{"compound": "NaBaZrNbO6", "space_group": "F-43m", "system": "neutral Na interstitial, 30-atom cell", "method": "DFT-PBEsol", "theoretical widest gap near the Fermi level [eV]": 2.368, "theoretical gap between filled and empty levels [eV]": 0.000}
{"compound": "SnTiNb2S8", "system": "2D form", "method": "DFT-PBEsol", "work function [eV]": 5.8}
{"compound": "Sc5MnCu4", "space_group": "P4/mmm", "system": "(101)-oriented surface, slab thickness = 12.5 Å", "method": "EV93", "magnetic moment [μB per atom]": 0.2}
{"compound": "TaP", "space_group": "I41md", "system": "neutral Al interstitial defect (Al_i), supercell of 36 atoms, under phosphorus-rich conditions", "method": "rev-vdW-DF2", "remark": "doubtful: it includes the strain energy of another functional's geometry", "formation energy [eV]": 3.6}